Q: What does r2SCAN+rVV10//rev-vdW-DF2 give for the reaction Rh(acac)(cod)* → Rh(acac)* + cod* on Rh(111) precovered with 10.2 Si per nm² (1.57 nm² cell, acac: acetylacetonate, cod: 1,5-cyclooctadiene) (remark: the same calculation in rev-vdW-DF2 missed its lab check on clean surfaces' barriers; a bond is so stretched that an adsorbate may be little more than its pieces; an adsorbed state may be short-lived; the barrier may be far too high, as the path may not begin at the reactant's lowest pose; the surface itself rearranges; only an estimate, as no saddle converged; the slab's lower magnetic state isn't used)?
A: The activation barrier from the adsorbed reactant is 1.81 eV.

Q: What does r2SCAN+rVV10//rev-vdW-DF2 give for CCHCHCHC* dissociation into CHCHC* and CHC* on Ru(0001) (remark: the same calculation in rev-vdW-DF2 missed its lab check)?
A: The activation barrier from the adsorbed reactant is 1.73 eV.

Q: What does r2SCAN+rVV10//rev-vdW-DF2 give for the dissociation of adsorbed CNH into adsorbed CN and H on Mo(321) (remark: the same calculation in rev-vdW-DF2 missed its lab check)?
A: The activation barrier from the adsorbed reactant is 1.01 eV.